DFT results

| Formula | Space group | Method | ωp [eV] | RMS Fermi velocity [×10⁵ m/s] | Figure of merit ρ0λ [×10⁻¹⁶ Ω m²] | Lowest Drude plasma frequency [eV] | Maximum plasma frequency [eV] | Resistivity × MFP along the best axis [×10⁻¹⁶ Ω m²] |
|---|---|---|---|---|---|---|---|---|
| Hf3Ir3GaGe2 | P-62m | DFT-r2SCAN | 3.49 | 5.00 | 20.8 | 2.16 | 5.22 | 9.53 |
| La6Ag2C | P2_1/c | DFT-r2SCAN | 1.87 | 2.11 | 32.1 | 1.67 | 1.96 | 29.1 |